First-principles data

Within PBEsol+SOC, the (001) surface plane of Pt₅NiCu₆ in Immm, #71 (5.7 Å film) (remark: doubtful) is found to have a mean density of states in a window of roughly ±0.2 eV centred on EF of 1.111 states/eV per atom.

Within PET-OMAD-S (machine-learned potential), YHf4Ru5 in P4/mmm is found to have a modulus of rigidity (Hill average) of 85.48 GPa, an aggregate Young's modulus Y (VRH) of 220.4 GPa, a stiffness matrix element C11 of 348.5 GPa, a stiffness matrix element C12 of 92.86 GPa, a stiffness matrix element C13 of 89.37 GPa and a stiffness matrix element C33 of 330.6 GPa.

InGaAl₄N₂P₄ in Cm, #8 was studied in HSE06 hybrid DFT, where its computed bandgap equals 1.49 eV.

The (110) surface of NaAg2Cl3 in I4/mmm (11.0 Å film) was studied in HISS, where its ionization energy equals 6.92 eV.

Within HSE06 hybrid DFT, the (110) surface plane of TiV₅ in C2/m, #12 (14.5 Å film) is found to have a computed bandgap of 0.00 eV.

Within HSE06 hybrid DFT, the (001) surface plane of ScTiNi in Pnma, #62 (11.0 Å film) (remark: doubtful: it includes the strain energy of another functional's geometry) is found to have a specific surface energy of 1.97 J m-2.

Within mBJ, rhombohedral perovskite BiAlO₃ is found to have a computed width of the largest electronic gap close to EF of 3.924 eV and a computed energy of the lowest unoccupied state relative to the highest occupied state of 3.924 eV.

Ga substituting for Cd in CdZn3Se3Te in R3m (1 in 4) was studied in r2SCAN meta-GGA, where its computed width of the largest electronic gap close to EF equals 1.069 eV and its computed energy of the lowest unoccupied state relative to the highest occupied state equals 0.000 eV.